DFT results

r2SCAN meta-GGA run on low-density a-InGaZnO4 (ρ = 5.53 g/cm³), O atom (bonded to 1 In, 1 Ga and 2 Zn; 3.00 Å from the defect) at interstitial H (charge -1; as a hydroxyl; nearest metals Zn at 2.4 Å, Zn at 2.6 Å, In at 2.8 Å, Zn at 3.2 Å and In at 3.3 Å) (remark: such values missed their lab check; a learned potential made the glass; metals trap two of the electrons, and in HSE06 such forms are almost never as stable as charge +1) finished: ¹⁷O quadrupolar coupling constant C_Q = 2.43 MHz, asymmetry parameter of the nuclear quadrupole interaction = 0.77